Computed values

Q: What does r2SCAN+rVV10 give for W/InP(110) (single adatom, bare surface) (remark: the adatom is metastable, as it's lower once it enters or rearranges the surface; it lies within the top layers, so is no ordinary adatom)?
A: The distance to the nearest P atom (at its lowest site) is 2.29 Å, the height above the clean surface's outermost atom (at its lowest site) is -0.51 Å, the Bader charge (at its lowest site) is 0.73 e and the magnitude of its Hirshfeld spin moment (at its lowest site) is 1.06 μB.